First-principles data

Q: What does MS-B86bl give for a (1 0 0)-oriented surface of BaMgBiH (P4/nmm, tetragonal) (9.4 Å film)?
A: The calculated band-gap energy is 1.2 eV.

Task: estimate the HSE12s result for a (1 0 0)-oriented surface of Zr3Cr2N5 (C2/m, monoclinic) (13.1 Å film).
Answer: calculated band-gap energy 0.0 eV